Calculated properties

At the HSE06+D3 level, SnF4 in C2/c (remark: doubtful: two programs disagree under rVV10) shows an average nearest-neighbor distance ⟨d_NN⟩ of 1.995 Å, a lattice parameter a of 6.666 Å and a mean bond length between the Sn site and its 4 nearest neighbours of 1.997 Å.
According to DFT-HSE06, ordered Rb0.5Na2.5As in Immm (+1% biaxial strain parallel to (010), zero out-of-plane strain) has an average nearest-neighbor distance ⟨d_NN⟩ of 3.029 Å, a smallest first-neighbour distance of rubidium of 3.826 Å and a longest Rb–neighbour distance in the first coordination sphere of 3.887 Å.
According to DFT-r2SCAN, H4Pb2CuO4Br2 in P4mm (lattice parameters set to H4Pb2CuO4Cl2 values) has an average nearest-neighbor distance ⟨d_NN⟩ of 1.510 Å and an average Br-site bond length (first coordination sphere) of 2.435 Å.
According to r²SCAN+D3(BJ), C3H3BrN2S3 in P21/m (-1.5% biaxial strain parallel to (001), zero out-of-plane strain) has an average nearest-neighbor distance ⟨d_NN⟩ of 1.379 Å, a smallest first-neighbour distance of sulfur of 1.635 Å and a longest S–neighbour distance in the first coordination sphere of 1.800 Å.